Computed values

SnPb2S3 (I4/mmm, tetragonal), -1.5% uniaxial strain along [001] | AM05+SOC | strain energy Es: 2.663 meV per atom | tension-positive uniaxial stress: -2.316 GPa